Simulation summary

monoclinic AlHfBO₅ in C2/c by DFT-r2SCAN → total magnetic moment per atom 0.00 μ_B/atom